Simulation summary

Crystal  Space group  Case  Theory  Remark  Result
trigonal Ni2Al3  #164  nickel-on-aluminum antisite defect (Ni_Al), Wyckoff site with 1 equivalent positions per conventional cell, oriented site-symmetry symbol -3m.  RPBE + dilute-defect thermodynamics  not checked against measurements  effective defect formation energy E_f,eff from the local Arrhenius slope of concentration at 300 °C, stoichiometric compound 2.59 eV; apparent activation energy of defect formation at 300 °C for a 0.2 at.% Al excess 3.10 eV; apparent activation energy of defect formation at 300 °C for a 0.2 at.% Ni excess 1.72 eV
tetragonal LaSi2  #141  lanthanum-on-silicon antisite defect (La_Si)  r2SCAN + dilute-defect thermodynamics  not checked against measurements  effective defect formation energy E_f,eff from the local Arrhenius slope of concentration at 300 °C, stoichiometric compound 5.86 eV; apparent activation energy of defect formation at 300 °C for a 0.2 at.% La excess 3.59 eV; apparent activation energy of defect formation at 300 °C for a 0.2 at.% Si excess 7.00 eV
monoclinic AuAl  #11  interstitial gold (Au_i), Au–Al dumbbell centred on a lattice site of Al, most stable configuration located, β = 92° cell  r2SCAN + dilute-defect thermodynamics  not checked against measurements  effective defect formation energy E_f,eff from the local Arrhenius slope of concentration at 300 °C, stoichiometric compound 1.93 eV; apparent activation energy of defect formation at 300 °C for a 0.2 at.% Al excess 2.36 eV; apparent activation energy of defect formation at 300 °C for a 0.2 at.% Au excess 1.38 eV
tetragonal Mo5Si3  #140  molybdenum-on-silicon antisite defect (Mo_Si), site symmetry 422, multiplicity 4  PBEsol + dilute-defect thermodynamics  not checked against measurements  effective defect formation energy E_f,eff from the local Arrhenius slope of concentration at 300 °C, stoichiometric compound 2.25 eV; apparent activation energy of defect formation at 300 °C for a 0.2 at.% Mo excess 0.92 eV; apparent activation energy of defect formation at 300 °C for a 0.2 at.% Si excess 3.63 eV